Calculated properties

detailed balance with unit sticking on r2SCAN+rVV10//rev-vdW-DF2 run on CH3CHNCH3 adsorbed on Cu(111) (remark: the same calculation in rev-vdW-DF2 missed its lab check on binding energies) finished: log10 of the desorption rate constant in s⁻¹ (200 °C) = 6.9, log10 of the desorption rate constant in s⁻¹ (300 °C) = 8.5, log10 of the desorption rate constant in s⁻¹ (400 °C) = 9.6
detailed balance with unit sticking on RPBE//rev-vdW-DF2 run on CO adsorbed on Si-terminated Mo3Si(110) (remark: the same calculation in rev-vdW-DF2 missed its lab check on binding energies) finished: log10 of the desorption rate constant in s⁻¹ (200 °C) = 2.7, log10 of the desorption rate constant in s⁻¹ (300 °C) = 4.9, log10 of the desorption rate constant in s⁻¹ (400 °C) = 6.5
detailed balance with unit sticking on rev-vdW-DF2 run on SiCl₂F₂ adsorbed on NiSi(111) exposing both Ni and Si atoms (remark: this method missed its lab check on binding energies) finished: log10 of the desorption rate constant in s⁻¹ (200 °C) = 13.0, log10 of the desorption rate constant in s⁻¹ (300 °C) = 13.5, log10 of the desorption rate constant in s⁻¹ (400 °C) = 13.7
detailed balance with unit sticking on rev-vdW-DF2 run on adsorbed F atom on Ti₅Si₃(0001) with mixed Si–Ti termination (remark: this method missed its lab check on binding energies; the program warned about an electronic state) finished: log10 of the desorption rate constant in s⁻¹ (200 °C) = -53.7, log10 of the desorption rate constant in s⁻¹ (300 °C) = -41.8, log10 of the desorption rate constant in s⁻¹ (400 °C) = -33.3
detailed balance with unit sticking on RPBE//rev-vdW-DF2 run on CH₃NCH₂ adsorbate on an ε-TaN(10-11) slab with N termination (remark: the same calculation in rev-vdW-DF2 missed its lab check on binding energies) finished: log10 of the desorption rate constant in s⁻¹ (200 °C) = -4.6, log10 of the desorption rate constant in s⁻¹ (300 °C) = -0.7, log10 of the desorption rate constant in s⁻¹ (400 °C) = 2.0
detailed balance with unit sticking on r2SCAN+rVV10//rev-vdW-DF2 run on CO(ads) on Si-terminated WSi₂(112), tetragonal phase (remark: the same calculation in rev-vdW-DF2 missed its lab check on binding energies) finished: log10 of the desorption rate constant in s⁻¹ (200 °C) = 7.9, log10 of the desorption rate constant in s⁻¹ (300 °C) = 9.3, log10 of the desorption rate constant in s⁻¹ (400 °C) = 10.2
detailed balance with unit sticking on r2SCAN+rVV10//rev-vdW-DF2 run on SiBrI₃(ads) on Si-terminated MoSi₂(112), tetragonal phase (remark: the same calculation in rev-vdW-DF2 missed its lab check on binding energies) finished: log10 of the desorption rate constant in s⁻¹ (200 °C) = 9.3, log10 of the desorption rate constant in s⁻¹ (300 °C) = 10.6, log10 of the desorption rate constant in s⁻¹ (400 °C) = 11.5
detailed balance with unit sticking on rev-vdW-DF2 run on CH₃C(CH₂)NC(CH₃)NC(CH₃)CH₃ on Ni-terminated δ-Ni₂Si(100), axes b < a < c (remark: this method missed its lab check on binding energies) finished: log10 of the desorption rate constant in s⁻¹ (200 °C) = -9.3, log10 of the desorption rate constant in s⁻¹ (300 °C) = -4.1, log10 of the desorption rate constant in s⁻¹ (400 °C) = -0.4
detailed balance with unit sticking on r2SCAN+rVV10//rev-vdW-DF2 run on cyclic surface species cyclo[CH(SiCl₃)CHCHCHCH] on the mixed cobalt/silicon-terminated CoSi(100) face (remark: the same calculation in rev-vdW-DF2 missed its lab check on binding energies; the slab's lower magnetic state isn't used) finished: log10 of the desorption rate constant in s⁻¹ (200 °C) = 0.4, log10 of the desorption rate constant in s⁻¹ (300 °C) = 3.5, log10 of the desorption rate constant in s⁻¹ (400 °C) = 5.7
detailed balance with unit sticking on rev-vdW-DF2 run on AlH(CH₃)Br adsorbed on Al₃Sc(111) exposing both Al and Sc atoms (remark: this method missed its lab check on binding energies; some starts fell apart, so it may be short-lived) finished: log10 of the desorption rate constant in s⁻¹ (200 °C) = -1.3, log10 of the desorption rate constant in s⁻¹ (300 °C) = 1.9, log10 of the desorption rate constant in s⁻¹ (400 °C) = 4.1
detailed balance with unit sticking on r2SCAN+rVV10//rev-vdW-DF2 run on Ti(N(CH3)2)2Cl2 adsorbed on Si-terminated C54-TiSi2(111) (remark: the same calculation in rev-vdW-DF2 missed its lab check on binding energies) finished: log10 of the desorption rate constant in s⁻¹ (200 °C) = 2.7, log10 of the desorption rate constant in s⁻¹ (300 °C) = 5.9, log10 of the desorption rate constant in s⁻¹ (400 °C) = 8.1
detailed balance with unit sticking on r2SCAN+rVV10//rev-vdW-DF2 run on surface-bound Zn(C₂H₅)(hfacac) on Rh(111), hfac: hexafluoroacetylacetonate (remark: the same calculation in rev-vdW-DF2 missed its lab check on binding energies; the slab's lower magnetic state isn't used) finished: log10 of the desorption rate constant in s⁻¹ (200 °C) = -16.3, log10 of the desorption rate constant in s⁻¹ (300 °C) = -10.1, log10 of the desorption rate constant in s⁻¹ (400 °C) = -5.7